Computed values

| crystal | symmetry | functional | r2SCAN gap without the coupling [eV] | experiment |
|---|---|---|---|---|
| plumboselite (Pb$_3$O$_2$(SeO$_3$)) | Cmc2$_1$, #36 | r2SCAN | 3.04 | - |
| Ba5 Cu2 S6 | Pbam, #55 | r2SCAN | 1.14 | - |
| K2NiRh2Se6 | C2/m | r2SCAN | 0.69 | - |
| B2 Ge1 O6 Pb1 | R-3, #148 | r2SCAN | 4.51 | - |
| Li2Ag2TiS4 | I-42m | r2SCAN | 1.78 | - |
| Cl6 I1 Sb1 | P-1, #2 | r2SCAN | 1.53 | - |
| O4 P1 Y1 | Cmcm, #63 | r2SCAN | 6.44 | O4 P1 Y1 (I41/amd): band gap 8.1 eV |
| Br1 Cl6 Nb3 S1 | P3m1, #156 | r2SCAN | 1.02 | - |
| C$_{17}$H$_{13}$ClN$_4$O | P-1, #2 | r2SCAN | 2.10 | - |
| Mo2 O8 Zr1 | P-31c, #163 | r2SCAN | 3.50 | - |
| C5H4NO3PSn | P21/c | r2SCAN | 3.07 | - |
| Cu1 Ge1 N1 O1 | Pmc2$_1$, #26 | r2SCAN | 1.17 | - |
| Ag1 Fr1 Mg1 S2 | Cmme, #67 | r2SCAN | 2.75 | - |
| Br4 Sr1 Zn1 | I4$_1$/a, #88 | r2SCAN | 4.08 | - |
| At6 Na1 Rb2 Sc1 | Fm-3m, #225 | r2SCAN | 2.18 | - |
| Br9 P2 Rb3 | P-3m1, #164 | r2SCAN | 1.61 | - |